DFT results

[r2SCAN+rVV10] Ba2LaMnSe5 (Cmc2_1): highest spin moment in any atom-centred sphere = 3.82 μ_B, min E(other magnetic orders) − min E(altermagnetic orders) = -21 meV per magnetic atom
[r²SCAN] Ca2Zn2In3 (Cmcm): density of states at the Fermi level = 0.44 per eV per atom
[r²SCAN] V2RhPd (P4/mmm): L* = 83, colour parameter a* = 1, yellowness (b*) = 0.00, C*ab = 1
[r²SCAN] SrHfSi3O9 (P-6c2): energy separation between the two highest valence bands = 0.12 eV
[r²SCAN] La2Ni4Ge3As (P4mm): As 4p partial density of states at the Fermi level per eV per As atom = 0.21
[r2SCAN+U] RbKMnO4 (Pnma): shortest Mn–O distance = 1.63 Å, shortest K–O distance = 2.74 Å, shortest Rb–O distance = 2.81 Å
[r2SCAN + spin-orbit coupling] C10H14Cl6N4Sn (P-1): Eg (r2SCAN+SOC) = 2.73 eV
[r2SCAN+rVV10] Li2HgPdBr6 (P1): E_above_hull = 48 meV atom⁻¹, E_coh = 2.66 eV atom⁻¹, density ρ = 5.09 g cm⁻³, formation energy per atom including spin-orbit coupling = -0.925 eV atom⁻¹
[r²SCAN] La3Mg2Pd4 (C2/m): optical reflectivity R at 450 nm = 43 %, optical reflectivity R at 550 nm = 47 %, optical reflectivity R at 633 nm = 53 %, optical reflectivity R at 650 nm = 55 %
[r²SCAN] CuZnP2O7 (P-1): electron effective mass m* = 27.00 m_e
[r²SCAN] Ni2AuSn (Pmmn): formation energy per atom = -0.06 eV atom⁻¹
[r²SCAN] LiPb2InO6 (R3): shortest Li–O distance = 2.11 Å, shortest In–O distance = 2.12 Å, shortest Pb–O distance = 2.14 Å